We ran transition-state theory on optB88-vdW//r²SCAN+rVV10 (no better than guessing on published processes) on the initial uptake of tricarbonyl(2,3-dimethylbutadiene)ruthenium after the inhibitor 3-hexyne (100 Pa; a layer with a one-molecule gap in each cell wherever it stays) on bare Ru(0001) vs. methylated amorphous SiO2 standing in for SiOCH, σ(Si-CH3) = 2.8 nm⁻², σ(OH) = 1.4 nm⁻² (precursor at 10 Pa) (remark: r2SCAN+rVV10 missed its lab check on sticking probabilities; first steps on ideal surfaces, not a film's selectivity; one patch of a glass that a learned potential made; the limits are for a further step that takes 1 s or no time; the slab may have a lower form; this approach missed its lab check on selectivity; uptake on Ru(0001) is rough; uptake on SiOCH may be too low) and found that its lower estimate of log10 of the relative uptake rate, Ru(0001) vs. SiOCH, at T = 250 °C is -5.5, its lower estimate of log10 of the relative uptake rate, Ru(0001) vs. SiOCH, at T = 350 °C is -4.6, its upper limit of log10 of the uptake rate on Ru(0001) over that on SiOCH at 250 °C is -3.6 and its upper limit of log10 of the uptake rate on Ru(0001) over that on SiOCH at 350 °C is -2.1.